Within r2SCAN, interstitial C at the interfaces of SiO2 with both polar surfaces of 4H-SiC (interface 1 of 4H-SiC(0001) (Si face) with SiO2, 4.2 Å into the 4H-SiC, 1 C + 2 Si neighbours bonded for q = +2, 1 C + 3 Si for q = -2) (remark: one site in one model; shallow levels aren't counted; a lower state of another sort isn't counted; its depth differs with its charge) is found to have a stable charge state at the VBM of 4H-SiC of 2 e and a q at EF = E_CBM (4H-SiC) of -1 e. Within TASK, an O vacancy near the Al2O3/4H-SiC(0001) interface (interface 1 between 4H-SiC (Si face, (0001)) and amorphous Al2O3, 4.8 Å into the Al2O3, 4 Al nearest neighbours) (remark: one site in one model; shallow levels aren't counted; a lower structure may be missing) is found to have a stable charge state at the VBM of 4H-SiC of 2 e and a q at EF = E_CBM (4H-SiC) of 0.00 e.